Simulation summary

compound, system, method, remark, band composition (share of the assigned motion) [%]
amorphous SiO2 surface model (OH coverage = 4.1 nm⁻²), "band of the bend of OH bonded to Si (mixed with the Si-O stretch of OH bonded to Si; motion of the slab's own bonds; the higher in wavenumber of 2 such; one mode per cell) at the reacting site before the step O-H* + O-Hf(NEtMe)3* → (O)2Hf(NEtMe)2* + HNEtMe (earlier: Hf(NEtMe)4 binds at O-H and loses NEtMe as HNEtMe), cell area 1.5 nm²", r²SCAN+rVV10, "one small patch, and a learned potential made the glass", 54